Computed values

DFT-PBE predicts that an isolated sheet of BAs has a calculated band gap of 0.8 eV.

DFT (LDA) predicts that Na3TaO8 (space group I-42m, No. 121) has a calculated band gap of 2.9 eV.